We ran DFT (LDA) on ZrKSbO₅ (C2/c, #15) (remark: doubtful: it includes the strain energy of another functional's geometry) and found that its ΔHf is -2.49 eV/atom.

When Ag₃Pt (Pm3̄m, #221) (-1% uniaxial strain along [001]) is calculated with WC, the electronic density of states near the Fermi level (within about 0.2 eV) is 0.332 states/eV per atom, the Fermi-surface average of vF is 8.612 10⁵ m/s, the strain energy Es is 0.147 meV/atom and the longitudinal stress in uniaxial tension (+) or compression (−) is -0.510 GPa.